Calculated properties

We ran r²SCAN+U on Tl$_{2}$CuPdF$_{6}$ in I4/mmm and found that its electric field gradient V$_{zz}$ at Tl is 2.58 ×10²¹ V/m², its Tl quadrupolar asymmetry parameter η$_{Q}$ is 0.00, its electric field gradient V$_{zz}$ at Cu is -23.0 ×10²¹ V/m², its Cu quadrupolar asymmetry parameter η$_{Q}$ is 0.00, its magnitude of the Cu quadrupole coupling constant is 123 MHz and its highest pure quadrupole resonance frequency of copper is 61.3 MHz.